DFT results

- ordered Al0.5In0.25Ga0.25P0.75Sb0.25 (Amm2): GFN1-xTB (tight binding) transverse wave speed cT in a polycrystalline solid 2.580 km s⁻¹, ΘD (elastic) 301.2 K
- TeBr4 (P-1), neutral lithium in an interstitial position (Li_i), 30-atom supercell: rVV10 greatest distance moved by any host atom 0.460 Å
- Ni4InSn6 (I-42m), (001) surface, 4.7 Å film: PET-OMat-S (machine-learned potential) surface energy per unit area 0.74 J/m2
- Hf3Ta2Ge3 (P63/mcm), neutral neon in an interstitial position (Ne_i), pure-element reservoirs, 32-atom supercell: LDA (remark: doubtful: it includes the strain energy of another functional's geometry) ΔEf 3.28 eV
- RaGaAs (P3m1): SG4 theoretical bandgap 0.18 eV
- MgYAgCu (F-43m), neutral silver vacancy (VAg), pure-element reservoirs, 32-atom supercell: LDA (remark: doubtful: it includes the strain energy of another functional's geometry) ΔEf 1.14 eV
- Fr2Te3 (Cmc21): PET-MAD-S 1.6 (machine-learned potential) V/N 48.0 Å³/atom
- Cs2MgFeH6 (P-3m1): SG4 low-frequency dielectric constant 9.1
- Mg2Pt6B (Fm-3m): HSE06 theoretical bandgap 0.00 eV
- Fe4Co4Pt (Imm2): PBEsol V/N 11.4 Å³/atom
- V2Sn3S10 (C2/m): PBEsol+DMFT largest long-lived d-shell local moment in the paramagnetic state 0.822 Bohr magnetons, maximum short-time (τ = 0) d-shell moment 1.893 Bohr magnetons, quasiparticle mass enhancement 1/Z 1.652
- CoNi4Al3 (Cmmm): SOGGA11 (remark: doubtful: it includes the strain energy of another functional's geometry) enthalpy of formation -0.44 eV atom⁻¹
- La2Pd3Zn6 (10-10) surface (P-62m), 6.6-Å-thick slab: HSE06 (remark: doubtful: it includes the strain energy of another functional's geometry) surface energy per unit area 1.08 J/m2
- Pt2Cu5Ge (Pbam), neutral copper on the germanium site (CuGe), 32-atom supercell: r2SCAN+SOC density of states N(E) averaged over approximately EF ± 0.4 eV 0.283 states/eV per atom
- La6Rh2CoPt (R3), substitutional palladium on the rhodium site (PdRh) (next to 1 Co and 6 La), 1 in every 8 substituted: r2SCAN+SOC density of states N(E) averaged over approximately EF ± 0.4 eV 0.722 states/eV per atom
- Nb3MoRu2 (P4/mmm), neutral ruthenium vacancy (VRu), pure-element reservoirs, 24-atom supercell: rMS-RPBEl ΔEf 1.91 eV